IrCo2Ni2 (P4/n) | PBEsol+DMFT | largest lasting moment of a d shell in the paramagnet: 0.772 μB | largest instantaneous moment of a d shell: 1.639 μB | mass enhancement of the quasiparticles: 1.956
NiRhSr2Si2 (P-4m2, No. 115) | PBEsol+DMFT | largest lasting moment of a d shell in the paramagnet: 0.099 μB | largest instantaneous moment of a d shell: 1.130 μB | mass enhancement of the quasiparticles: 1.121
Al4Pt2Ti (R-3m, No. 166), under biaxial strain of -0.75% in the (11-20) plane | PBEsol+DMFT | largest lasting moment of a d shell in the paramagnet: 0.589 μB | largest instantaneous moment of a d shell: 1.743 μB | mass enhancement of the quasiparticles: 1.360
TiCsSe2 (C2/c, No. 15), under biaxial strain of -2% in the (100) plane | PBEsol+DMFT | largest lasting moment of a d shell in the paramagnet: 0.697 μB | largest instantaneous moment of a d shell: 1.571 μB | mass enhancement of the quasiparticles: 2.199
MgLa2FeS6 (R-3) | PBEsol+DMFT | largest lasting moment of a d shell in the paramagnet: 2.184 μB | largest instantaneous moment of a d shell: 2.520 μB
HgV (P21/m, No. 11) | PBEsol+DMFT | largest lasting moment of a d shell in the paramagnet: 0.534 μB | largest instantaneous moment of a d shell: 2.007 μB | mass enhancement of the quasiparticles: 1.537
cubic VSrO3, [110], [001] shear strain component = +6.75% | PBEsol+DMFT | largest lasting moment of a d shell in the paramagnet: 0.403 μB | largest instantaneous moment of a d shell: 1.576 μB | mass enhancement of the quasiparticles: 1.636
Ni2V (I4/mmm, No. 139) | PBEsol+DMFT | largest lasting moment of a d shell in the paramagnet: 0.274 μB | largest instantaneous moment of a d shell: 1.893 μB | mass enhancement of the quasiparticles: 1.393
W3NbSe6Te2 (P-6m2, No. 187) | PBEsol+DMFT | largest lasting moment of a d shell in the paramagnet: 0.276 μB | largest instantaneous moment of a d shell: 1.754 μB | mass enhancement of the quasiparticles: 1.130
Al4Ni2CoTa (P4/mmm, No. 123) | PBEsol+DMFT | largest lasting moment of a d shell in the paramagnet: 0.467 μB | largest instantaneous moment of a d shell: 1.501 μB | mass enhancement of the quasiparticles: 1.449
Ni5Co (P-62m, No. 189), under biaxial strain of +2% in the (0001) plane | PBEsol+DMFT | largest lasting moment of a d shell in the paramagnet: 1.316 μB | largest instantaneous moment of a d shell: 1.773 μB | mass enhancement of the quasiparticles: 2.550
CoFeTi2 (P4/mmm, No. 123) | PBEsol+DMFT | largest lasting moment of a d shell in the paramagnet: 0.363 μB | largest instantaneous moment of a d shell: 1.675 μB | mass enhancement of the quasiparticles: 1.485
cubic spinel magnesium manganite (Fd-3m, No. 227) | PBEsol+DMFT | largest lasting moment of a d shell in the paramagnet: 3.891 μB | largest instantaneous moment of a d shell: 3.966 μB
ZrIrCo4 (F-43m) | PBEsol+DMFT | largest lasting moment of a d shell in the paramagnet: 0.656 μB | largest instantaneous moment of a d shell: 1.557 μB | mass enhancement of the quasiparticles: 1.895
Co2Nb (P63/mmc, No. 194) | PBEsol+DMFT | largest lasting moment of a d shell in the paramagnet: 0.317 μB | largest instantaneous moment of a d shell: 1.754 μB | mass enhancement of the quasiparticles: 1.417
Co2Cr (Cm, No. 8) | PBEsol+DMFT | largest lasting moment of a d shell in the paramagnet: 0.302 μB | largest instantaneous moment of a d shell: 2.041 μB | mass enhancement of the quasiparticles: 1.518